Calculated properties

r2SCAN+rVV10 run on amorphous HfO2 with 6.7 OH per nm², reaction C4H12NOSi* + H2O → C4H13NOSi + OH* at a full inhibitor layer of bis(dimethylamino)dimethylsilane (bound by SiMe2(NMe2)2 + H* → SiC4H12N* + C2H7N; 1.7 per nm²), 1.19 nm² cell (remark: one patch of a glass that a learned potential made) finished: H–O separation at the saddle point for the bond that forms = 1.11 Å, O–Hf separation at the saddle point for the bond that forms = 2.20 Å, d_TS(O–H) of the bond cleaved in the reaction = 1.32 Å, d_TS(O–Hf) of the bond cleaved in the reaction = 2.35 Å, lower bound for the imaginary normal-mode frequency of the first-order saddle point = 187 cm⁻¹, ΔE_ZPE of the transition state with respect to the isolated reactants = 0.03 eV
r2SCAN+rVV10 run on a-SiO2 slab with 4.1 surface OH per nm², reaction C6H15OSi* + H* → C6H16OSi at a full inhibitor layer of (tert-butyl)(dimethylamino)dimethylsilane (bound by SiMe2(tBu)(NMe2) + H* → SiC6H15* + C2H7N; 2.1 per nm²), slab cell with a surface area of 1.45 nm² (remark: one patch of a glass that a learned potential made; the slab has a lower form) finished: H–O separation at the saddle point for the bond that forms = 1.03 Å, O–Si separation at the saddle point for the bond that forms = 2.11 Å, d_TS(O–H) of the bond cleaved in the reaction = 1.53 Å, d_TS(O–Si) of the bond cleaved in the reaction = 1.74 Å, lower bound for the imaginary normal-mode frequency of the first-order saddle point = 221 cm⁻¹, ZPE correction to the barrier = -0.06 eV
r2SCAN+rVV10 run on a-Ta2O5 slab with 4.7 surface OH per nm², reaction O-H* + MoO2(acac)2 → O-MoO2(acac)* + Hacac (MoO2(acac)2 = bis(acetylacetonato)dioxomolybdenum), slab cell with a surface area of 1.27 nm² (remark: one patch of a glass that a learned potential made; the slab has a lower form) finished: H–O separation at the saddle point for the bond that forms = 1.18 Å, Mo–O separation at the saddle point for the bond that forms = 1.91 Å, d_TS(O–H) of the bond cleaved in the reaction = 1.23 Å, shorter of the two scissile molybdenum–oxygen bond distances at the transition state = 2.05 Å, longer of the two scissile Mo–O bond lengths in the TS geometry = 3.37 Å, lower bound for the imaginary normal-mode frequency of the first-order saddle point = 694 cm⁻¹
r2SCAN+rVV10 run on amorphous Si3N4 with 4.3 NH2 and 4.3 NH per 100 Å² of surface, reaction CH3O3S* + H2O → MeSO3H + OH* at a full inhibitor layer of methanesulfonic acid (bound by MeSO3H + NH2* → CH3SO3* + NH3; 3.4 per nm²), slab cell with a surface area of 1.16 nm² (remark: one patch of a glass that a learned potential made; the slab has a lower form) finished: H–O separation at the saddle point for the bond that forms = 1.73 Å, O–Si separation at the saddle point for the bond that forms = 2.22 Å, d_TS(O–H) of the bond cleaved in the reaction = 0.98 Å, d_TS(O–Si) of the bond cleaved in the reaction = 1.81 Å, lower bound for the imaginary normal-mode frequency of the first-order saddle point = 140 cm⁻¹, ΔE_ZPE of the transition state with respect to the isolated reactants = 0.11 eV